Simulation summary

DFT-r2SCAN gives a Zn atom (bonded to 4 O; 3.75 Å from the defect) at an O vacancy holding two H (charge +2; as one H on metal and a hydroxyl; the missing O was bonded to 2 In and 1 Ga; nearest metals Ga at 1.8 Å, In at 2.3 Å, In at 2.4 Å, Zn at 3.4 Å and Zn at 3.7 Å) in a-InGaZnO (In:Ga:Zn = 5:1:6) (remark: not checked against measurements; a learned potential made the glass; without the cell's charged background, about 0.2 eV higher per unit of positive charge; with the core hole its sign may differ) an initial-state Zn 1s binding-energy shift (relative to its element's mean in the defect-free film) of -0.26 eV and an initial-state Zn 1s binding-energy shift (relative to the same atom without the defect) of -0.04 eV. r²SCAN+rVV10 gives the reaction PH2* → PH* + H* (decomposition of an adsorbed fragment; the group's H moves to a surface C atom that is bonded to its site) at the two atoms of one dimer (C-PH2 and bare C) on diamond(001)-2×1 with H on all other surface sites (in-plane supercell area 1.01 nm²) (remark: not checked against measurements) a reaction energy of -1.01 eV. PBEsol on HSE06 geometries predicts that F on O's site next to P on Si's site in ZrSiO4 [I41/amd] (charge -1, spin 1/2, about C1 symmetry, nucleus: O with 1 Si at 1.62 Å and 2 Zr at 2.21 to 2.24 Å, 5.65 Å from the atom with the most spin) (remark: this charge is never the stable one; the sign means little, as η is near 1) has a quadrupole coupling eQVzz/h of ¹⁷O of -2.61 MHz. DFT-r2SCAN predicts that an In atom (bonded to 5 O and 1 H; to 6 O without the defect; 2.22 Å from the defect) at an O vacancy holding two H (charge +2; as one H on metal and a hydroxyl; the missing O was bonded to 4 In; nearest metals In at 2.2 Å, In at 2.2 Å, In at 2.2 Å, In at 2.7 Å and In at 3.8 Å) in amorphous In-Ga mixed oxide with a molar In-to-Ga ratio of 3:1 (remark: such values missed their lab check, which had only other elements; a learned potential made the glass; the sign means little, as η is near 1) has a quadrupole coupling C_Q of ¹¹⁵In of 141 MHz and a field-gradient asymmetry η of 0.91. r²SCAN + T-matrix gives Fe on Si's site in 4H-SiC [P63mc] (4H polytype, hexagonal (h) Si site, charge -1, 5 unpaired electrons) (remark: not checked against measurements; the defect's scattering is probably a little low; a charged defect's resonance can depend on the cell's size; leaves out scattering by the defect's spin or reorientation) a lowest resonant phonon-scattering frequency (sharp or broad, from the scattering phase shifts) of 6.5 THz. rev-vdW-DF2 on r²SCAN+rVV10 geometries predicts that the reaction Si-O + H2 → Si-H + H-O of one molecule with one Si-O bond in amorphous Zn2SiO4 (at one 1.65 Å bond picked for a low product, with the attacked Si bonded to 4 O, and the leaving O to 1 Si and 2 Zn at angles of 91° and 111° to the bond) (remark: barely checked against measurements; a learned potential made the glass; other bonds change too; probably about 0.2 eV too low, to judge by coupled cluster on molecules; the search is unsure in glasses with a metal; reducing the cations instead may be far more favourable) has a transition-state energy (relative to the free gas and the empty glass) of 2.11 eV and an activation barrier (from the molecule's lowest state beside the bond) of 1.87 eV. LAK on r²SCAN geometries gives a Ga atom (bonded to 4 O at 1.80 to 1.90 Å) (the higher in coupling of 2 such) in amorphous Ga-Zn oxide (Ga:Zn = 1:1) (defect-free, quenched sample 4) (remark: such values missed their lab check; a learned potential made the glass; the sign means little, as η is near 1) a quadrupole coupling C_Q of ⁷¹Ga of 13.4 MHz. transition-state theory on rev-vdW-DF2//r²SCAN+rVV10 predicts that the reaction O-Y(MeCp)2* + H2O → O-Y(MeCp)(OH)* + MeCpH (co-reactant's ligand exchange; following O-H* + Y(MeCp)3 → O-Y(MeCp)2* + MeCpH; the grafted Y is bonded to one O and one OH of the surface) on hydroxylated bixbyite Y2O3(111) with 3.1×10¹⁴ cm⁻² bridging OH groups (in-plane supercell area 1.94 nm²) (remark: r2SCAN+rVV10 missed its lab check on barriers; the barrier may be largely the molecule's release from another site; the products lie above the transition state) has a log10 of the rate of crossing the barrier in s⁻¹ (from the gas at 1 Torr, per free site, 200 °C) of 3.1, a log10 of the rate of crossing the barrier in s⁻¹ (from the gas at 1 Torr, per free site, 300 °C) of 3.0, a log10 of the rate of crossing the barrier in s⁻¹ (from the gas at 1 Torr, per free site, 400 °C) of 2.9, a log10 of the rate constant of crossing the barrier in s⁻¹ (from the adsorbed state, 100 °C) of 2.2, a log10 of the rate constant of crossing the barrier in s⁻¹ (from the adsorbed state, 200 °C) of 4.5 and a log10 of the rate constant of crossing the barrier in s⁻¹ (from the adsorbed state, 300 °C) of 6.0. LAK ΔSCF on r²SCAN geometries predicts that the nearest metal to an H on metal at an O vacancy holding one H (charge -1; with two electrons trapped on metals) in amorphous In-Zn oxide (In:Zn = 1:5) (remark: not checked against measurements; a learned potential made the glass; most sites may ionize in a larger cell; some sites include a lasting rearrangement of the glass; most sites are probably less stable than at charge +1) has a scatter (1σ) of the core-level Zn 2p binding-energy shift (over 16 sites where that is Zn) of 0.28 eV. LAK on r²SCAN geometries predicts that thallium-doped diamond (Fd-3m, 1.56% of C sites substituted, 2.8×10²¹ cm⁻³) (neutral dopants on a regular lattice, r2SCAN cell of the dopant-free crystal, SOC off) (remark: not checked against measurements; the valence band edge is ill-defined) has a calculated mean energy of the second-lowest majority-spin impurity band in the gap (above the valence band edge) of 1.01 eV, a calculated bottom of the second-lowest majority-spin impurity band in the gap (above the valence band edge) of 0.85 eV, a calculated top of the second-lowest majority-spin impurity band in the gap (above the valence band edge) of 1.30 eV, a filling of the second-lowest majority-spin impurity band in the gap of 100 %, a share on Tl of the second-lowest majority-spin impurity band in the gap of 25 % and a share on Tl's neighbors of the second-lowest majority-spin impurity band in the gap of 36 %. r²SCAN+rVV10 predicts that the band of the skeletal bend at CH bonded to two C and O (mixed with the skeletal bend at Hf bonded to five O; the lower in wavenumber of 2 such; one mode per cell) at the reacting site after the step O-H* + Hf(OiPr)4 → O-Hf(OiPr)3* + iPrOH on α-cristobalite SiO2(101) with 4.9 single silanols per nm² (1.6 nm² cell) (remark: not checked against measurements; the product may have lower forms) has an infrared intensity (per cell, field normal to the surface) of 6.5 km/mol. DFT-r2SCAN gives wz-GaN:Zn,Sn with 16.7% Zn and 16.7% Sn as percentages of all cation sites (zero stress, single Ga32Zn8Sn8N48 SQS, lowest-energy unconstrained switching path found, 48 f.u. reversed) (remark: not checked against measurements) a switching barrier of 93.2 meV per formula unit. DD-RSH-CAM gives B-site Ag (Ag_B) in zincblende boron phosphide [F-43m] a distance from the Ag atom to its nearest neighbour, P (charge -1) of 2.24 Å and a displacement of the Ag atom from the lattice site (charge -1) of 0.11 Å. LAK on r²SCAN geometries predicts that an O atom (bonded to 2 Ga and 1 Zn; 2.77 Å from the defect) at an O vacancy holding two H (charge 0; as two H on metals; the missing O was bonded to 2 Ga and 1 Zn; nearest metals Ga at 2.0 Å, Zn at 2.0 Å, Ga at 2.3 Å, Ga at 3.2 Å and Ga at 3.2 Å) in amorphous Ga-Zn oxide (Ga:Zn = 2:1) (remark: such values missed their lab check; a learned potential made the glass) has a quadrupole coupling C_Q of ¹⁷O of 5.44 MHz. PBEsol on HSE06 geometries gives Mg on Hf's site next to Nb on Hf's site in monoclinic HfO2 [P21/c] (charge -2, spin 1/2, about C1 symmetry, nucleus: O with 3 Hf at 2.15 to 2.25 Å and 1 Nb at 2.18 Å, 2.18 Å from the atom with the most spin) an isotropic ¹⁷O hyperfine coupling a of 2.49 MHz, an axial ¹⁷O hyperfine coupling b (A∥ = a + 2b) of -3.92 MHz, a quadrupole coupling eQVzz/h of ¹⁷O of -1.05 MHz and a net spin on the atom (in its Voronoi cell) of 0.039 electrons. r²SCAN on r²SCAN+rVV10 geometries gives one He atom in amorphous Na2Si2O5 (at one cell's lowest site, centred 2.67 Å from the nearest atom of the undisturbed glass, closest contact He to Na 2.67 Å) (remark: not checked against measurements; a learned potential made the glass) a solution energy (from the free gas, negative if bound) of 0.03 eV. r²SCAN+rVV10 predicts that O-deficient, Li-doped monoclinic HfO2 (P21/c), 6.25% of cation sites holding Li and 4.69% of O sites empty for charge neutrality (relaxed lattice parameters and positions (zero stress), one Hf30Li2O61 SQS, no configurational averaging) (remark: not checked against measurements) has a shortest edge of the pseudocubic cell of 5.108 Å, a middle edge of the pseudocubic cell of 5.139 Å and a longest edge of the pseudocubic cell of 5.282 Å. PBEsol on r²SCAN geometries predicts that La on Hf's site (2.7 Å into the amorphous HfO2 from the electrode's outer plane; nearest its centre are La at 0.0 Å, O at 2.3 Å and O at 2.3 Å) in a stack of Ti3AlC(001)/a-HfO2/Ti3AlC(001) stack (remark: atoms' shifts narrowly missed their lab check; one small model of the interface; the stack's own moments are left out) has an initial-state O 1s binding-energy shift caused by the defect (one atom 3.4 Å from the defect's centre) of -0.02 eV, an initial-state Hf 4f binding-energy shift caused by the defect (one atom 3.4 Å from the defect's centre) of -0.06 eV, an initial-state Ti 2p binding-energy shift caused by the defect (one atom 3.5 Å from the defect's centre) of -0.11 eV, an initial-state Hf 4f binding-energy shift caused by the defect (one atom 3.5 Å from the defect's centre) of -0.07 eV, an initial-state Hf 4f binding-energy shift caused by the defect (one atom 3.6 Å from the defect's centre, the 3rd highest in value of 3 sorts there) of -0.21 eV and an initial-state Hf 4f binding-energy shift caused by the defect (one atom 3.6 Å from the defect's centre, the 2nd highest in value of 3 sorts there) of -0.11 eV. HSE06 ΔSCF predicts that an O atom (bonded to 4 Al at 1.87 to 2.25 Å; 2.5 Å into the amorphous Al2O3 from the interface) in a stack of bilayer of a-Al2O3 on top of a-InGa3Zn2O8 (remark: atoms' shifts narrowly missed their lab check; one small model of the interface) has a core-level O 1s binding-energy shift (relative to the mean line inside the amorphous Al2O3) of 0.99 eV. BEEF-vdW on rev-vdW-DF2 geometries predicts that an ordered monolayer of the phosphonic acid C8H19O3P (R-PO(OH)2 → RPO3H* + ½ H2, R = octyl) on bare WC(0001), ending in W (3.9 molecules/nm², 2 per cell) (remark: this kind of calculation missed its lab check; such changes were mostly too negative) has a change in work function on coating of -2.60 eV. RPBE//rev-vdW-DF2 gives the reaction Ni(acac)2* → Ni(acac)* + acac* on Al-terminated Ni2Al3(10-11) (acac: acetylacetonate) (remark: this method puts whole depositions too far uphill) a reaction energy (each species adsorbed separately) of -1.36 eV. r²SCAN+rVV10 with HSE06 band edges predicts that Bi-site Ni (Ni_Bi) in BiSbTe3 [P2/m] (ordered alloy, under the most favorable growth conditions for the defect, Δμ_Ni = -0.52 eV and Δμ_Bi = -0.51 eV relative to the elemental phases) (remark: an unsure finite-size correction; not checked against measurements) has a formation energy with Fermi level at valence band top (charge -1) of 1.17 eV, a formation energy with Fermi level at valence band top (charge -2) of 1.90 eV, a formation energy with Fermi level at valence band top (charge -3) of 2.37 eV and a formation energy with Fermi level in mid gap of 0.86 eV. PBEsol on HSE06 geometries gives Mg-site Rh (Rh_Mg) in rocksalt magnesium oxide (charge +2, spin 1/2, about D4h symmetry, nucleus: Mg with 6 O at 2.05 to 2.15 Å, 3.03 Å from the atom with the most spin, mean of 4 alike) a quadrupole coupling eQVzz/h of ²⁵Mg of -2.71 MHz and a net spin on the atom (in its Voronoi cell) of 0.005 electrons. HSE06 on r²SCAN+rVV10 geometries gives Hf0.5Zr0.5O2 (polar orthorhombic, No. 29) doped with Y on 3.12% of cation sites and F on 1.56% of anion sites (zero stress, single Zr16Hf15YO63F SQS, lowest-energy unconstrained switching path found, 32 f.u. reversed) a calculated band gap (at the transition state) of 5.74 eV. DFT-r2SCAN gives C interstitial near the nitrided SiO2/4H-SiC interface on the polar (0001) and (000-1) faces (5.5 Å into the amorphous SiO2 from interface 1, the Si face, (0001), of 4H-SiC against nitrided SiO2, bonded to 1 O + 1 Si at charge +2, bonded to 1 O + 2 Si at charge -1) (remark: one site in one model; shallow levels aren't counted; includes a wider rearrangement of the stack) a stable charge with the Fermi level at the VBM of 4H-SiC of 2 e and a stable charge with the Fermi level at the CBM of 4H-SiC of 0.00 e. r²SCAN+rVV10//rev-vdW-DF2 predicts that Si adatom on the Rh(211) surface with an initial Si areal density of 4.5 nm⁻² (slab cell with a surface area of 1.78 nm²) (remark: the same calculation in rev-vdW-DF2 missed its lab check on clean surfaces; the slab's lower magnetic state isn't used; the clean surface's cell may differ in width) has a change in adsorption energy from the clean surface (positive if weaker) of 0.75 eV. r²SCAN+rVV10 predicts that the ligand transfer F* + BCl3 → Cl* + BFCl2, which hands Cl to a top Sn atom (originally bonded to 6 F; already with 1 Cl in place of as many F) on (001)-oriented SnF4 surface (1.65 nm² slab cell) (remark: this method missed its lab check on barriers) has an activation barrier (from the adsorbed state) of 0.78 eV, a transition-state energy (relative to the separated reactants) of 0.49 eV and a reverse barrier (from the adsorbed products) of 0.13 eV. r²SCAN with semicore states gives an In atom (bonded to 5 O at 2.04 to 2.25 Å) in a-InGaZnO (In:Ga:Zn = 1:1:4) (quenched sample no. 6, free of defects) (remark: such values missed their lab check, which had only other elements; a learned potential made the glass; the sign means little, as η is near 1) a quadrupole coupling C_Q of ¹¹⁵In of 289 MHz. a collision-limit estimate on r²SCAN-D4//PBE0-D3(BJ) predicts that the gas-phase reaction Ti(NH2)(OMe)3 → Ti(OMe)3 + NH2 (remark: not checked against measurements) has a log10 of an upper bound on the high-pressure rate constant in s⁻¹ (200 °C) of -19.0, a log10 of an upper bound on the high-pressure rate constant in s⁻¹ (300 °C) of -12.4 and a log10 of an upper bound on the high-pressure rate constant in s⁻¹ (400 °C) of -7.8. DFT-r2SCAN predicts that an In atom (bonded to 5 O; to 6 O without the defect; 3.96 Å from the defect) at an O vacancy with one H 4.0 Å away (charge -1; as H on metal; the missing O was bonded to 2 In and 1 Ga; the metals nearest to the vacant site are Zn at 1.7 Å, In at 2.0 Å, In at 2.5 Å, Zn at 3.0 Å and Ga at 3.5 Å) in amorphous InGaZnO4 (cooled at 270 K/ps) (remark: such values missed their lab check, which had only other elements; a learned potential made the glass; it may ionize in a larger cell; metals trap two of the electrons, and in HSE06 such forms are almost never as stable as charge +1) has a quadrupole coupling C_Q of ¹¹⁵In of -110 MHz and a field-gradient asymmetry η of 0.87. r²SCAN+rVV10 predicts that the reaction O-H* + InMe3 → O-InMe2* + CH4 (first ligand exchange) on AlN(10-10) with Al-OH and N-H surface groups, one on each top Al and N atom (in-plane supercell area 0.93 nm²) (remark: not checked against measurements) has an adsorption energy before reaction (negative if bound) of -1.00 eV, a reaction energy (from the separated reactants to the separated products) of -1.86 eV, a reaction energy (from the separated reactants to the adsorbed products, before desorption) of -2.02 eV and a desorption energy of the gaseous product of 0.15 eV. r²SCAN+rVV10 predicts that SiH3(NMe2) adsorbed on bare IrO2(110) (coverage 0.83 per nm², reacted: split into SiC2H7N (on Ir and O), H (on O) and H (on Ir), 2 Si-H bonds opened) (remark: this method missed its lab check; the thin slab distorts; other products may be lower) has a reactive adsorption energy from the gas (negative if exothermic) of -6.60 eV.